Computed values

Rh(acac)(CO)2* = Rh(CO)2* + acac* on Rh(211) (Si precoverage 4.5 nm⁻²) (1.78 nm² cell, acac: acetylacetonate) was studied in r2SCAN+rVV10//rev-vdW-DF2 (remark: the same calculation in rev-vdW-DF2 missed its lab check on clean surfaces' barriers; the saddle has no imaginary mode on a rigid slab; an earlier saddle may be higher; the slab's lower magnetic state isn't used), where its activation energy from the adsorbed reactant equals 0.88 eV, its apparent activation energy relative to the gas-phase reactant equals -3.44 eV and its E_TS(covered) − E_TS(clean), both relative to the gas phase equals 0.98 eV. Within rev-vdW-DF2, the reaction Ru(Me-amd)2(CO)2* → Ru(CH3NC(CH3)NCH2)(Me-amd)(CO)2* + H* on Ru(0001) precovered with 5.0 H per nm² (1.59 nm² cell, Me-amd: N,N'-dimethylacetamidinate) (remark: this method missed its lab check on clean surfaces' barriers; the search may have missed a lower arrangement of the layer) is found to have an activation energy from the adsorbed reactant of 0.42 eV and an apparent activation energy relative to the gas-phase reactant of -4.10 eV. the surface reaction Mo(acac)3(ads) → Mo(acac)2(ads) + acac(ads) on Mo(110) at an initial O coverage of 9.1 nm⁻² (1.75 nm² cell, acac: acetylacetonate) was studied in rev-vdW-DF2 (remark: this method missed its lab check on clean surfaces' barriers; a lower path may have been missed), where its activation energy from the adsorbed reactant equals 0.23 eV and its apparent activation energy relative to the gas-phase reactant equals -4.31 eV. the elementary step IrO(hfac)* → hfac* + IrO* over Ir(100) (hfac: hexafluoroacetylacetonate) was studied in optB88-vdW//rev-vdW-DF2 (remark: the same calculation in rev-vdW-DF2 missed its lab check; the saddle is mainly another motion than the bond's breaking), where its activation energy from the adsorbed reactant equals 0.43 eV. Within r2SCAN+rVV10//rev-vdW-DF2, AlI3* → AlI2* + I* on Al/Ni-terminated NiAl(110) with 3.2 preadsorbed CH2CHCH2 per nm² (0.94 nm² cell) (remark: the same calculation in rev-vdW-DF2 missed its lab check on clean surfaces' barriers; the layer rearranges into a higher form than its reference, and a lower one may exist; the surface itself rearranges) is found to have an activation energy from the adsorbed reactant of 0.43 eV.